With LAK on r²SCAN geometries, we obtain for a Ga atom (bonded to 4 O at 1.83 to 1.89 Å) in amorphous ternary oxide containing indium and gallium in a mole ratio of 1 to 5 (pristine structure from quench run 6) (remark: such values missed their lab check; a learned potential made the glass) a nuclear quadrupole coupling constant C_Q of ⁷¹Ga of -16.2 MHz.